{"formula": "fluorinated β-Ga2O3(010), θ(F) = 11.6 nm⁻²", "case": "ligand transfer F* + SiBr(CH3)3 → Br* + SiF(CH3)3, which hands Br to a top Ga atom (originally bonded to 3 F and 2 O), 1.37 nm² surface cell", "xc": "HSE06-D3(BJ)//r2SCAN+rVV10", "remark": "not checked against measurements; the surface is metastable, as it has a lower form", "ΔE_min of the bound states found relative to the separated reactants [eV]": -2.17}
{"formula": "GaF3(01-12) surface at a six-coordinate site", "case": "ligand transfer F* + SiHCl(CH3)2 → Cl* + SiHF(CH3)2, which hands Cl to a top Ga atom (originally bonded to 6 F), 2.01 nm² surface cell", "xc": "HSE06-D3(BJ)//r2SCAN+rVV10", "remark": "not checked against measurements", "ΔE_min of the bound states found relative to the separated reactants [eV]": -1.92, "reaction energy from the strongest-bound state located to the separated products [eV]": 1.31}
{"formula": "amorphous Al2O3 film surface carrying 7.2 fluorine atoms per nm²", "case": "ligand transfer F* + HCOOH → HCOO* + HF, which hands HCOO to a top Al atom (originally bonded to 2 O and 2 F), 1.11 nm² surface cell", "xc": "r2SCAN+rVV10", "remark": "not checked against measurements; one patch of a glass that a learned potential made; the surface is metastable, as it has a lower form", "ΔE_min of the bound states found relative to the separated reactants [eV]": -1.26}
{"formula": "ScF3(100) surface at a six-coordinate site", "case": "ligand transfer F* + AlCl(CH3)2 → CH3* + AlFCl(CH3), which hands CH3 to a top Sc atom (originally bonded to 6 F), 1.62 nm² surface cell", "xc": "HSE06-D3(BJ)//r2SCAN+rVV10", "remark": "not checked against measurements", "ΔE_min of the bound states found relative to the separated reactants [eV]": -2.46, "reaction energy from the strongest-bound state located to the separated products [eV]": 3.14}